{"compound": "rhombohedral Pd₆InCd₂MgSi₂", "space_group": "R3m", "method": "PET-OMat-S (machine-learned potential)", "atomic volume [Å³/atom]": 16.8}
{"compound": "trigonal Hf₆N₂O", "space_group": "P-31m", "method": "r2SCAN", "atomic volume [Å³/atom]": 15.4}
{"compound": "monoclinic GeHfO₃", "space_group": "P2₁/m", "method": "PET-OMAD-S (machine-learned potential)", "atomic volume [Å³/atom]": 13.2}
{"compound": "tetragonal tantalum monoarsenide", "space_group": "I4₁md", "method": "PBEsol", "atomic volume [Å³/atom]": 17.0}
{"compound": "monoclinic SrCuAl₂Si (strontium copper aluminum silicide)", "space_group": "C2", "method": "HSE06", "atomic volume [Å³/atom]": 19.6}
{"compound": "cubic InSnSb (indium tin antimonide)", "space_group": "F-43m", "method": "PET-OMAD-S (machine-learned potential)", "atomic volume [Å³/atom]": 31.0}
{"compound": "rhombohedral In₂Ga₂AlSb₅ (indium gallium aluminum antimonide)", "space_group": "R3m", "method": "HSE06", "atomic volume [Å³/atom]": 31.4}
{"compound": "cubic AuNiIn intermetallic", "space_group": "F-43m", "method": "BEEF-vdW", "atomic volume [Å³/atom]": 20.6}